First-principles data

HSE06 gives Sc replacing Zr paired with Ti replacing Zr (Sc_{Zr}–Ti_{Zr}) in monoclinic zirconia (charge 0, spin 1/2, about C1 symmetry, nucleus: Zr with 7 O at 2.06 to 2.26 Å, 2.26 Å from the atom with the most spin) (remark: a lower, rearranged state exists; the isotropic part is numerically unsure by about 3 MHz; the isotropic part lacks core polarization) a ⁹¹Zr Fermi contact term A_iso of 9.51 MHz.